DFT results

At the MACE-MPA-0 (machine-learned potential) level, HoAl2 (space group Fd-3m) (remark: not the ground state) shows a cell volume per atom of 20.2 Å³ per atom. At the TM level, Y3PdNiCuAl3 (space group P-6) shows a cell volume per atom of 18.7 Å³ per atom. At the EAM (force field) level, Ag7Pd2 (space group I4/mmm) shows a cell volume per atom of 16.5 Å³ per atom. At the PBEsol level, CoPt2Cu2 (space group #164) (ε_[0001] = -1.2%, uniaxial) shows a cell volume per atom of 12.9 Å³ per atom. At the rMS-RPBEl level, TiNi6Ge (space group #123) shows a cell volume per atom of 11.3 Å³ per atom. At the rSCAN level, RbVBr6 (space group F-43m) shows a cell volume per atom of 34.9 Å³ per atom. At the HSE06 level, ScAg5 (space group #12) shows a cell volume per atom of 18.3 Å³ per atom. At the r2SCAN level, Sn6Ge5Si (space group #156) (-2.4% (0001) biaxial strain) shows a cell volume per atom of 27.6 Å³ per atom. At the PBEsol level, YCoGa5 (space group P4/mmm) (+2.25% biaxial strain in the (001) plane) shows a cell volume per atom of 17.1 Å³ per atom. According to PBEsol, Mg4La2AuAg (space group #38) (Amm2 chemical order, 67% hetero-pairs) has a cell volume per atom of 24.2 Å³ per atom. At the LDA level, BaLuCuAlO5 (space group #99) shows a cell volume per atom of 11.7 Å³ per atom. At the PET-OMat-S (machine-learned potential) level, ZrMoCrN3 (space group Imm2) shows a cell volume per atom of 10.5 Å³ per atom.